DFT results

PBEsol run on MgCd3Ga5 intermetallic (space group No. 42), +1.2% shear strain between [100] and [001] finished: computed energy band gap = 0.00 eV
r²SCAN run on PtAg3Cu4 intermetallic (space group No. 25), -0.75% biaxial strain in the (010) plane finished: computed energy band gap = 0.00 eV
HSE06 run on TlCuTiS3 (space group P21/m) finished: computed energy band gap = 1.19 eV
HSE06 run on TaZrAl4 (space group F-43m), on the lattice of HfZrAl4 finished: computed energy band gap = 0.00 eV
HSE06 run on Al2PSb (space group No. 1) finished: computed energy band gap = 1.35 eV
B1WC run on InGeP (space group No. 156), -0.75% biaxial strain in the (0001) plane finished: computed energy band gap = 0.87 eV
evGW0@r2SCAN run on sodium lithium scandium sulfide (NaLiSc2S4) (space group No. 156) finished: computed energy band gap = 3.48 eV
r2SCAN+D3(BJ) run on C9H4Cl3IO (space group No. 2) finished: computed energy band gap = 3.60 eV